Computed values

amorphous mixed oxide of indium, gallium and zinc in the atomic proportions 1:4:1, 102 O atoms, defect-free, melt-quenched sample 8 by HSE06 on r2SCAN geometries (remark: such values missed their lab check; a learned potential made the glass) -> overall mean magnitude of the ¹⁷O NMR quadrupolar coupling C_Q 4.68 MHz, mean absolute value of C_Q (e²qQ/h) for ¹⁷O at the 77 sites bound to 3 metal centres 5.25 MHz, mean absolute value of C_Q (e²qQ/h) for ¹⁷O at the 25 sites bound to 4 metal centres 2.90 MHz